DFT results

With PBE0-D3(BJ), we obtain for the gas-phase reaction SiCl2(OH)2 → SiCl(OH)2 + Cl a Si-Cl bond distance to the departing ligand in the reactant complex of 2.042 Å, a total Wiberg-Mayer bond order to the leaving ligand of 0.87, a relaxed force constant of the bond that breaks of 284 N/m, a Bader charge of the leaving ligand in the reactant of -0.77 e and a non-ZPE-corrected dissociation energy to fragments in their unrelaxed geometries of 477 kJ mol⁻¹.
Calculations on the gas-phase reaction SiH2Cl2 → SiH2Cl + Cl with PBE0-D3(BJ) yield a Si-Cl bond distance to the departing ligand in the reactant complex of 2.041 Å, a total Wiberg-Mayer bond order to the leaving ligand of 0.91, a relaxed force constant of the bond that breaks of 292 N/m, a Bader charge of the leaving ligand in the reactant of -0.76 e and a non-ZPE-corrected dissociation energy to fragments in their unrelaxed geometries of 460 kJ mol⁻¹.